{"formula": "WCrCN", "sg": "I-4m2", "xc": "DFT (r2SCAN)", "total magnetic moment per atom [μB/atom]": 0.6}
{"formula": "Co3NiCu4", "sg": "C2", "case": "+0.5% biaxial strain in the (100) plane", "xc": "DFT (PBEsol)", "total magnetic moment per atom [μB/atom]": 0.6}